[HSE06] C16H18Cl2N2OZn [P-1, no. 2]: theoretical lowest direct bandgap = 2.68 eV, theoretical energy gap including spin-orbit interaction = 2.62 eV
[r2SCAN] Mg2RuIrP2 [Ibam, no. 72]: wavelength of the reflectance dip = 570 nm, reflectivity at the dip wavelength = 32 %
[r2SCAN] Y3CSe [C2/c, no. 15]: number of 4d electrons per yttrium atom in filled states = 1.9, mean energy of the filled yttrium 4d states measured from the Fermi level = -2.37 eV, number of 2p electrons per carbon atom in filled states = 3.4, mean energy of the filled carbon 2p states measured from the Fermi level = -2.14 eV, number of 4p electrons per selenium atom in filled states = 4.6, mean energy of the filled selenium 4p states measured from the Fermi level = -4.58 eV
[r2SCAN] RbZn2AsH2 [Cmcm, no. 63]: number of 4p electrons per arsenic atom in filled states = 4.7, As 4p-band center vs. VBM (occupied states) = -1.42 eV, number of 1s electrons per hydrogen atom in filled states = 1.5, H 1s-band center vs. VBM (occupied states) = -4.38 eV
[r2SCAN] Ca2Al2SiO7 [P-421m, no. 113]: main component Vzz of the EFG tensor at Ca = -3.74 ×10²¹ V/m², Ca-site field-gradient asymmetry parameter = 0.15, absolute value of eQV_zz/h at the calcium nucleus = 3.69 MHz, highest pure quadrupole resonance frequency of calcium = 0.790 MHz, main component Vzz of the EFG tensor at Al = -2.79 ×10²¹ V/m², Al-site field-gradient asymmetry parameter = 0.38
[r²SCAN shifted to the HSE06 gap + SOC] Pt3P2S8 [P-3m1]: long-wavelength index of refraction = 2.51, high-frequency dielectric constant = 6.29, refractive index at 589 nm = 2.69, static electronic birefringence = 0.142, birefringence Δn at 589 nm = 0.134, direct absorption onset at α = 1 μm⁻¹ = 2.95 eV
[r2SCAN] Cu3In2Cr4Se12 [C2/m, no. 12]: mean Bader basin volume V_Bader of Cu = 15.4 Å^3, mean Bader basin volume V_Bader of In = 16.1 Å^3, mean Bader basin volume V_Bader of Cr = 10.8 Å^3, mean Bader basin volume V_Bader of Se = 27.3 Å^3
[r2SCAN] SrCaGaGe [Amm2]: number of 4p electrons per germanium atom in filled states = 3.7, mean energy of the filled germanium 4p states measured from the Fermi level = -1.78 eV
[r2SCAN] Zr2Co3Ru [P63/mmc, no. 194]: d(log moment)/d(log volume) = 1.79, hydrostatic bulk modulus = 166 GPa
[r2SCAN] Y3Pd3InAl2 [Amm2, no. 38]: C44 = 34.3 GPa, C55 = 48.4 GPa, C66 = 50.0 GPa
[r²SCAN+U+rVV10] Ag3MoI2Br6 [C2/m, no. 12]: electronic density of states N(EF) with SO coupling = 0.47 per eV per atom
[r2SCAN] Rb3VO3S [P21/m]: electron effective mass = 5.50 mₑ